Computed values

## RuCuAl (F-43m)
r²SCAN results
lowest optical phonon frequency at Γ (imaginary shown as negative): 217.4 1/cm

## tetragonal lead(II) titanate
LDA results
harmonic average of the effective mass of holes over crystal directions: 0.475 m_e

## rock-salt ZrN (Fm-3m)
GGA-PBEsol results
density of states within about 0.2 eV of the Fermi energy: 0.325 states/eV per atom
average electron speed at the Fermi level: 10.39 10⁵ m/s
Voigt–Reuss–Hill shear modulus: 163.5 GPa
E_VRH: 408.2 GPa
elastic stiffness constant C11: 590.2 GPa
elastic stiffness constant C12: 110.1 GPa
measured: shear modulus = 153 GPa (rock salt, average shear modulus), Young's modulus = 510 GPa (fcc), C11 = 471 GPa (rock salt), C12 = 88 GPa (rock salt)

## In2AlP2Sb (Imm2), -3% biaxial strain in the (001) plane
PBE0 results
computed min. direct gap: 1.760 eV

## KLaHfSnO6 (P4mm), (001) plane strained biaxially by +1.2%
MACE-MPA-0 (machine-learned potential) results
strain energy per atom: 3.682 meV/atom
average in-plane stress (σ_xx + σ_yy)/2 (tensile > 0): 3.479 GPa

## RuIrCo2 (C2/m), under uniaxial strain of +0.8% in the [010] direction
PET-OMat-S (machine-learned potential) results
strain energy per atom: 0.926 meV/atom
longitudinal stress in uniaxial tension (+) or compression (−): 2.909 GPa

## wurtzite indium monoantimonide, +1.6% [1-100] uniaxial strain, lateral dimensions fixed
r²SCAN+rVV10 results
computed energy band gap: 0.00 eV
measured: unstrained InSb (ZnS type, F-43m): band gap = 0.17 eV (298 K)

## Hg2PBr, sheet
WC results
remark: doubtful
vacuum work function: 4.00 eV

## double perovskite Cs2NaBiI6, (111) plane strained biaxially by -1.5%
r²SCAN results
remark: doubtful
electron effective mass: 0.34 m_e

## zinc-blende Si0.5Ge0.5 (F-43m)
SCAN results
V/N: 21.3 A^3/atom

## SrLaScO4 (I4mm)
GGA-PBEsol results
computed energy band gap: 3.30 eV

## In3As2Sb (P1), +1.5% biaxial strain in the (010) plane
GGA-PBEsol results
remark: doubtful: it relaxed to a cell whose proportions differ from the given one's by over 8%
V/N: 30.9 A^3/atom